Computed values

r²SCAN gives CaMg2Ga2 (C2/m) a colour CIELAB (L*) of 82, a colour CIELAB (a*) of 0.00, a colour CIELAB (b*) of -2 and a colour CIELAB (C*) of 2.